compound & symmetry & system & observed & method & remark & result \\
\hline
Y2MoO6 & C2/c & - & - & DFT-HSE06 & - & lattice thermal conductivity κa at 300 K (Boltzmann transport, HSE06 hybrid functional) 2.56 W/(m K); κL along b at 300 K (BTE, HSE06) 2.34 W/(m K); lattice part of the thermal conductivity parallel to c at 300 K (Boltzmann transport theory, HSE06 hybrid DFT) 3.11 W/(m K); MFP below which phonons contribute 50% of κ_lat at 300 K (HSE06, BTE) 16.3 nm; mean phonon thermal conductivity κph at 300 K for isotopically pure material (Boltzmann transport, HSE06) 2.71 W/(m K); τ_4ph⁻¹/τ_tot⁻¹ for heat-carrying phonons at T = 300 K (HSE06, Boltzmann equation) 5.9 % \\
CuGa3As2Te2 & P-4m2 & temperature: 300, grain: 20, mass of: Te, mass: 74.9 & - & Boltzmann equation in r2SCAN+rVV10, with Te's mass set to 74.9 & - & Tr(κph)/3 at T = 300 K from the phonon Boltzmann equation at the r2SCAN level, with one atomic species assigned a different mass 15.36 W/(m K); largest eigenvalue of κ_lat (r2SCAN, phonon BTE, T = 300 K, one element's mass altered) 16.99 W/(m K); lattice thermal conductivity along the least conductive direction at 300 K (BTE, r2SCAN, one element's atomic mass modified) 12.10 W/(m K); r2SCAN-BTE phonon thermal conductivity anisotropy factor (highest/lowest direction) at 300 K after changing the atomic mass of one element 1.40; isotopically pure average lattice thermal conductivity at 300 K (r2SCAN, BTE, one element's mass changed) 15.60 W/(m K); mean relative phonon linewidth at 300 K (BTE, r2SCAN, one element's mass changed) 1.04 % \\
RhSbS & P2_13 & - & - & DFT-r2SCAN & - & electron-phonon coupling strength calculated with r2SCAN at a hole concentration of 0.05 per atom 0.439; logarithmic average phonon frequency ω_log at 0.05 holes per atom in r2SCAN 22.5 meV; Tc (anisotropic, r2SCAN, 0.05 holes/atom) 1.7 K; r2SCAN-calculated critical temperature for superconductivity at a hole doping level of 0.05 per atom 1.6 K \\
NiAs2O4 & P4_2/mbc & - & - & Meep, on r2SCAN with the gap of HSE06 & - & wire-grid polarizer extinction ratio at 248 nm 6.7 dB; wire-grid transmittance T at λ = 248 nm 78 % \\
Ca3ZnO & Pm-3m & - & - & r2SCAN, harmonic & - & max. phonon frequency at q = 0 (r2SCAN, without NAC) 287 cm⁻¹; largest imaginary phonon frequency (r2SCAN, given as negative, 0 if none) -38 cm⁻¹; lowest zone-center optical phonon frequency from r2SCAN (imaginary modes shown as negative) 101 cm⁻¹; highest r2SCAN phonon frequency 345 cm⁻¹; lowest r2SCAN vibrational frequency among modes that double the unit cell (negative for an imaginary mode) -38 cm⁻¹ \\
Ti5O2 & C2/m & spin-orbit: if heavy & - & DFT-r2SCAN & - & phonon-limited electrical resistivity at 300 K in the lowest-resistivity direction 35.45 uOhm cm; electrical resistivity anisotropy ratio (max/min) 3.86; r2SCAN Ziman electron-phonon resistivity at 77 K, SOC-corrected where applicable 5.31 uOhm cm; relative increase in electron-phonon resistivity with temperature at 300 K in r²SCAN (spin-orbit correction included, if any) 0.410 % per K; Drude momentum relaxation time of electrons at 300 K in r2SCAN, with any spin-orbit coupling correction included 12.7 fs; plasma frequency ωp (r²SCAN, with any spin-orbit correction) 2.47 eV \\
Ge2TeSe & Pm & - & - & r2SCAN+rVV10 & - & mean absorption cross section per unit volume of a small sphere in water at wavelengths from 400 to 700 nm 10.5 μm² per μm³ \\
Mg6Rh5Au & Cmmm & - & - & DFT-r2SCAN & - & formation energy from the elements -0.52 eV/atom \\
Zr2Co3Ge4 & Cmce & - & - & r2SCAN, for the best-conducting or the mean polarisation & above a zero of ε1 at 0.68 eV that is too damped to count & energy of the first plasmon for the polarisation of highest conductivity or averaged over polarisations 18.98 eV \\
Ge3TeSe2 & P3m1 & - & - & HSE06+D3 & - & magnetic moment per atom 0.00 μB/atom \\
CrFeSi2 & P2_1 & - & - & r2SCAN, at 300 K with vibrations & - & equilibrium volume at 300 K (r2SCAN + phonons) 11.75 A^3/atom \\
TiGaAl2 & I4/mmm & (112) facet & - & DFT-r2SCAN & - & electron work function 4.15 eV \\
Mg2Pd4AlSn & R-3m & - & - & DFT-r2SCAN & - & ρ_calc 8.16 g/cm3; ΔE vs. competing phases 4 meV atom⁻¹; cohesive energy 4.08 eV/atom; density of states at the Fermi energy 0.28 per eV per atom \\
ScV3O9 & P2_1/m & - & - & DFT-HSE06 & - & calculated lowest direct bandgap 4.17 eV; ρ_calc 3.80 g/cm3; ΔE vs. competing phases 103 meV atom⁻¹ \\
Sn8Te7Se & R3m & - & - & r2SCAN+rVV10 & - & compression modulus 37 GPa \\
rhombohedral C60 polymer (C) & - & - & C (diamond, Fd-3m): thermal conductivity 2000 W/(m K) (293 K) & Boltzmann equation in r2SCAN+rVV10 & - & Wigner coherence term as a fraction of the total lattice thermal conductivity at 300 K (r2SCAN, Boltzmann transport) 0.20 %; average phonon linewidth-to-frequency ratio at 300 K from the Boltzmann transport equation with r2SCAN 0.13 %; directionally averaged lattice thermal conductivity κL at 300 K from the r2SCAN phonon BTE 143.40 W/(m K) \\
Sc2CuSi2 & P4/mbm & - & - & DFT-r2SCAN & - & magnetic moment per atom 0.00 μB/atom \\
Hf2InN & P6_3/mmc & - & - & DFT-r2SCAN & - & spin polarization P of the electric current (P < 0 for minority spin) 0.00 %; minimum directional plasma frequency 3.75 eV; largest principal plasma frequency 4.23 eV; ρ0λ 17.3 10⁻¹⁶ Ω m²; ρ0λ along the optimal transport axis 17.2 10⁻¹⁶ Ω m²; resistivity–mean free path product along the least favorable axis 17.6 10⁻¹⁶ Ω m² \\
La3InTe6 & Cmc2_1 & - & - & r2SCAN+rVV10 & - & splitting between the lowest and next conduction bands at the conduction band minimum 0.35 eV; minimum VB1–VB2 splitting over states near the VBM 0.13 eV; minimum eigenvalue of the hole effective-mass tensor 0.23 m0; highest hole effective mass in any crystal direction 7.58 m0; abs(Ev↑ − Ev↓) 0.00 eV; energy separation between the highest and second-highest valence bands at the VBM k-point 0.24 eV \\
YInO3 & R-3 & - & - & DFT-r2SCAN & - & electronic dielectric permittivity εel (r2SCAN meta-GGA) 4.06 \\
TiTa2Nb2 & R-3m & - & - & DFT-r2SCAN & - & compression modulus 170 GPa \\
RbSF5 & Pnma & - & - & the Bethe-Salpeter equation (on r2SCAN's bands) & - & lowest singlet exciton binding energy from the Bethe–Salpeter equation 2.790 eV; singlet–triplet energy gap ΔEST 1230.1 meV; first bright exciton's oscillator strength in its most strongly absorbed polarisation 1.4 per nm³; total oscillator strength per unit volume of the lowest-energy bright exciton 0.45 per nm³; energy difference ΔE between the first non-dark singlet state and the lowest singlet state 31 meV; energy of the first bright exciton relative to the lowest singlet exciton 31 meV \\
ZnInAsSe & R3m & - & - & r2SCAN+rVV10 & - & calculated Kane parameter Ep for the transition across the lowest direct bandgap 6.04 eV \\
Ag2GaAlO4 & P-3m1 & - & - & DFT-r2SCAN & - & formation energy from the elements -1.79 eV/atom \\